compound	case	method	remark	⁶⁷Zn quadrupolar coupling constant C_Q [MHz]
low-density amorphous InGaZnO₄ (5.53 g/cm³)	Zn atom (bonded to 4 O; 3.89 Å from the defect) at an O vacancy (charge 0; the missing O was bonded to 2 In and 1 Ga; nearest metals In at 1.9 Å, In at 2.0 Å, Ga at 2.9 Å, Zn at 3.9 Å and Zn at 4.0 Å)	HSE06 on r²SCAN geometries	such values missed their lab check; a learned potential made the glass	-7.4